Computed values

We ran r2SCAN on Eu3Cu2Se4 (P3) (remark: the magnetic order is undecided) and found that its largest atomic magnetic moment is 6.81 μB, its spontaneous magnetization is 1.06 T, its magnitude of the spin polarization at the Fermi level is 86 % and its energy of the lowest non-ferromagnetic order relative to the ferromagnetic state is 0.0 meV per magnetic atom.